ThW2SiC (#63) by r2SCAN meta-GGA => share of sunlight that a flat surface absorbs 43 %, plasmonic quality −ε1/ε2 at 532 nm 0.00, reflectance at 532 nm 50 %, transmittance of daylight through a film 10 nm thick 28 %, contrast of the reflectance between polarisations at 532 nm 9 points, ratio of the second-greatest to the greatest of the three principal plasma energies 0.81
Na2InSn (#164) by r2SCAN+rVV10 => share of sunlight that a flat surface absorbs 49 %, plasmonic quality −ε1/ε2 at 633 nm 0.00, reflectance at 633 nm 50 %, transmittance of daylight through a film 10 nm thick 18 %, contrast of the reflectance between polarisations at 633 nm 17 points
Mg6Hg5 (#72) by r2SCAN meta-GGA => share of sunlight that a flat surface absorbs 16 %, plasmonic quality −ε1/ε2 at 633 nm 1.59, reflectance at 633 nm 83 %, transmittance of daylight through a film 10 nm thick 20 %, contrast of the reflectance between polarisations at 633 nm 1 points, ratio of the second-greatest to the greatest of the three principal plasma energies 0.89
LiPtSb (#216) by r2SCAN+rVV10 => share of sunlight that a flat surface absorbs 23 %, ratio of the second-greatest to the greatest of the three principal plasma energies 1
indium monotelluride (#221) by r2SCAN+rVV10 => share of sunlight that a flat surface absorbs 42 %, plasmonic quality −ε1/ε2 at 532 nm 0.00, reflectance at 532 nm 29 %, transmittance of daylight through a film 10 nm thick 45 %
TlGa2S2 (#187) by r2SCAN+rVV10 => share of sunlight that a flat surface absorbs 60 %, plasmonic quality −ε1/ε2 at 633 nm 0.00, reflectance at 633 nm 21 %, transmittance of daylight through a film 10 nm thick 74 %, contrast of the reflectance between polarisations at 633 nm 14 points
Ga2TaN2 (#194) by r2SCAN+rVV10 => share of sunlight that a flat surface absorbs 35 %, plasmonic quality −ε1/ε2 at 633 nm 0.91, reflectance at 633 nm 68 %, transmittance of daylight through a film 10 nm thick 44 %, contrast of the reflectance between polarisations at 633 nm 25 points
CaInAl (#62) by r2SCAN meta-GGA => share of sunlight that a flat surface absorbs 42 %, plasmonic quality −ε1/ε2 at 350 nm 0.80, reflectance at 350 nm 65 %, transmittance of daylight through a film 10 nm thick 15 %, contrast of the reflectance between polarisations at 350 nm 7 points, ratio of the second-greatest to the greatest of the three principal plasma energies 0.91
ScCu4Sn (#216) by r2SCAN meta-GGA => share of sunlight that a flat surface absorbs 36 %, plasmonic quality −ε1/ε2 at 555 nm 0.66, reflectance at 555 nm 70 %, transmittance of daylight through a film 10 nm thick 17 %, contrast of the reflectance between polarisations at 555 nm 0 points, ratio of the second-greatest to the greatest of the three principal plasma energies 1
ScMgPt2 (#225) by r2SCAN meta-GGA => share of sunlight that a flat surface absorbs 25 %, plasmonic quality −ε1/ε2 at 633 nm 2.26, reflectance at 633 nm 80 %, transmittance of daylight through a film 10 nm thick 57 %, contrast of the reflectance between polarisations at 633 nm 0 points, ratio of the second-greatest to the greatest of the three principal plasma energies 1
CaPdCd2 (#62) by r2SCAN meta-GGA => share of sunlight that a flat surface absorbs 31 %, plasmonic quality −ε1/ε2 at 633 nm 0.81, reflectance at 633 nm 69 %, transmittance of daylight through a film 10 nm thick 40 %, contrast of the reflectance between polarisations at 633 nm 11 points, ratio of the second-greatest to the greatest of the three principal plasma energies 0.91
YAcSe2 (R3m) by r2SCAN meta-GGA => share of sunlight that a flat surface absorbs 49 %, plasmonic quality −ε1/ε2 at 633 nm 0.85, reflectance at 633 nm 55 %, share of daylight that a film 10 nm thick passes 68 %
Sr2AgSi3 (Fmmm) by r2SCAN meta-GGA => share of sunlight that a flat surface absorbs 60 %, plasmonic quality −ε1/ε2 at 300 nm 0.14, reflectance at 300 nm 46 %, transmittance of daylight through a film 10 nm thick 31 %
YNiSi2 (Cmcm) by r2SCAN meta-GGA => share of sunlight that a flat surface absorbs 46 %, plasmonic quality −ε1/ε2 at 633 nm 0.00, reflectance at 633 nm 48 %, transmittance of daylight through a film 10 nm thick 26 %, contrast of the reflectance between polarisations at 633 nm 6 points, mean ε2 of the transitions between bands from 800 to 2500 nm 19.8
CaCu4Al (#65) by r2SCAN meta-GGA => share of sunlight that a flat surface absorbs 23 %, plasmonic quality −ε1/ε2 at 555 nm 1.46, reflectance at 555 nm 72 %, transmittance of daylight through a film 10 nm thick 46 %, contrast of the reflectance between polarisations at 555 nm 4 points, ratio of the second-greatest to the greatest of the three principal plasma energies 0.92
Mg3Ga (#139) by r2SCAN meta-GGA => share of sunlight that a flat surface absorbs 17 %, plasmonic quality −ε1/ε2 at 250 nm 4.56, reflectance at 250 nm 86 %, transmittance of daylight through a film 10 nm thick 16 %, contrast of the reflectance between polarisations at 250 nm 1 points
Pd4ZnAl3 (#123) by r2SCAN meta-GGA => share of sunlight that a flat surface absorbs 24 %, plasmonic quality −ε1/ε2 at 633 nm 3.34, reflectance at 633 nm 84 %, transmittance of daylight through a film 10 nm thick 65 %, contrast of the reflectance between polarisations at 633 nm 6 points
SiB6 (R-3m) by r2SCAN meta-GGA => share of sunlight that a flat surface absorbs 63 %, plasmonic quality −ε1/ε2 at 555 nm 0.00, reflectance at 555 nm 28 %, transmittance of daylight through a film 10 nm thick 64 %, contrast of the reflectance between polarisations at 555 nm 8 points, ratio of the second-greatest to the greatest of the three principal plasma energies 1
SrY2Te3Se3 (#59) by r2SCAN+rVV10 => share of sunlight that a flat surface absorbs 46 %, plasmonic quality −ε1/ε2 at 1064 nm 4.31, reflectance at 1064 nm 71 %, transmittance of daylight through a film 10 nm thick 76 %, contrast of the reflectance between polarisations at 1064 nm 68 points, ratio of the second-greatest to the greatest of the three principal plasma energies 0.96
YAl2Ge2 (#164) by r2SCAN meta-GGA => share of sunlight that a flat surface absorbs 49 %, plasmonic quality −ε1/ε2 at 800 nm 0.00, reflectance at 800 nm 41 %, transmittance of daylight through a film 10 nm thick 28 %
MgPtIn (F-43m) by r2SCAN meta-GGA => share of sunlight that a flat surface absorbs 24 %, plasmonic quality −ε1/ε2 at 633 nm 2.26, reflectance at 633 nm 83 %, transmittance of daylight through a film 10 nm thick 42 %, contrast of the reflectance between polarisations at 633 nm 0 points, ratio of the second-greatest to the greatest of the three principal plasma energies 1
Nb2CS2 (R-3m) by r2SCAN meta-GGA => share of sunlight that a flat surface absorbs 54 %, plasmonic quality −ε1/ε2 at 633 nm 0.00, reflectance at 633 nm 30 %, transmittance of daylight through a film 10 nm thick 42 %
TiTa3B4 (#25) by r2SCAN+rVV10 => share of sunlight that a flat surface absorbs 45 %, plasmonic quality −ε1/ε2 at 633 nm 0.00, reflectance at 633 nm 53 %, contrast of the reflectance between polarisations at 633 nm 3 points
Ba2CaHg2 (#127) by r2SCAN+rVV10 => share of sunlight that a flat surface absorbs 38 %, plasmonic quality −ε1/ε2 at 555 nm 1.03, reflectance at 555 nm 62 %, transmittance of daylight through a film 10 nm thick 52 %, contrast of the reflectance between polarisations at 555 nm 11 points, ratio of the second-greatest to the greatest of the three principal plasma energies 0.90
Pd2InSe3 (P-3m1) by r2SCAN+rVV10 => share of sunlight that a flat surface absorbs 43 %, plasmonic quality −ε1/ε2 at 633 nm 0.00, reflectance at 633 nm 53 %, transmittance of daylight through a film 10 nm thick 22 %, contrast of the reflectance between polarisations at 633 nm 2 points
NiPdSb2 (P-3m1) by r2SCAN meta-GGA => share of sunlight that a flat surface absorbs 34 %, plasmonic quality −ε1/ε2 at 350 nm 0.09, reflectance at 350 nm 47 %, transmittance of daylight through a film 10 nm thick 28 %, contrast of the reflectance between polarisations at 350 nm 9 points
LiCaCd (#62) by r2SCAN meta-GGA => share of sunlight that a flat surface absorbs 20 %, plasmonic quality −ε1/ε2 at 633 nm 1.98, reflectance at 633 nm 80 %, transmittance of daylight through a film 10 nm thick 49 %, contrast of the reflectance between polarisations at 633 nm 6 points, ratio of the second-greatest to the greatest of the three principal plasma energies 0.90
Li3MgF2 (#166) by r2SCAN+rVV10 => share of sunlight that a flat surface absorbs 41 %, plasmonic quality −ε1/ε2 at 633 nm 1.34, reflectance at 633 nm 56 %
BaAl2Si2 (#63) by r2SCAN meta-GGA => share of sunlight that a flat surface absorbs 53 %, plasmonic quality −ε1/ε2 at 300 nm 0.54, reflectance at 300 nm 61 %, transmittance of daylight through a film 10 nm thick 18 %, contrast of the reflectance between polarisations at 300 nm 4 points
B1 scandium antimonide by r2SCAN meta-GGA => share of sunlight that a flat surface absorbs 55 %, plasmonic quality −ε1/ε2 at 250 nm 0.13, reflectance at 250 nm 39 %, transmittance of daylight through a film 10 nm thick 29 %, contrast of the reflectance between polarisations at 250 nm 0 points, ratio of the second-greatest to the greatest of the three principal plasma energies 1
LuZn2 (#74) by r2SCAN+rVV10 => share of sunlight that a flat surface absorbs 35 %, plasmonic quality −ε1/ε2 at 633 nm 0.77, reflectance at 633 nm 64 %, transmittance of daylight through a film 10 nm thick 38 %, contrast of the reflectance between polarisations at 633 nm 12 points
cubic Laves phase CaNi2 by r2SCAN meta-GGA => share of sunlight that a flat surface absorbs 39 %, plasmonic quality −ε1/ε2 at 633 nm 0.43, reflectance at 633 nm 60 %, transmittance of daylight through a film 10 nm thick 32 %, contrast of the reflectance between polarisations at 633 nm 0 points, mean ε2 of the transitions between bands from 800 to 2500 nm 42.5